Simulation summary

Q: What does PBEsol give for ordered Ga0.5Al0.5N [P3m1, no. 156] (P3m1 site ordering, fraction of unlike pairs = 38%)?
A: The E_f is -1.1 eV per atom.

Q: What does PW91 give for Nb3Ti2N5 [I4/mmm, no. 139]?
A: The E_f is -1.3 eV per atom.

In the lab, ZnTe (F-43m) shows a formation enthalpy of -0.65 eV/atom (298 K).
Task: estimate the AM05 result for wurtzite ZnTe [P63mc, no. 186].
Answer: E_f -0.4 eV per atom

Task: estimate the PBEsol result for CoTi2 [Fm-3m].
Answer: E_f 0.0 eV per atom

Q: What does r²SCAN give for TiMoSe4 [Imma]?
A: The E_f is -0.8 eV per atom.

Task: estimate the LDA result for PbZnBiI [P-6m2, no. 187] (remark: doubtful: it includes the strain energy of another functional's geometry).
Answer: E_f -0.1 eV per atom

Task: estimate the PBE result for NbVO4 [Cmmm, no. 65].
Answer: E_f -2.5 eV per atom

Task: estimate the PBE result for Cs3BiSbBr9 [P3m1, no. 156].
Answer: E_f -1.3 eV per atom

Task: estimate the SCAN result for Ca2TiSnO6 [I4/m, no. 87] (remark: doubtful: it includes the strain energy of another functional's geometry).
Answer: E_f -3.0 eV per atom

When ScAs (Fm-3m) is measured, the formation enthalpy is -268 kJ/mol (298 K).
Task: estimate the PBEsol result for rock-salt ScAs.
Answer: E_f -1.5 eV per atom

Q: What does r²SCAN give for B2AlAsSb2 [P3m1, no. 156]?
A: The E_f is 0.1 eV per atom.

Q: What does PBEsol give for BaPbHf2O6 [Cm, no. 8] (remark: doubtful: it relaxed to a cell whose proportions differ from the given one's by over 8%)?
A: The E_f is -3.0 eV per atom.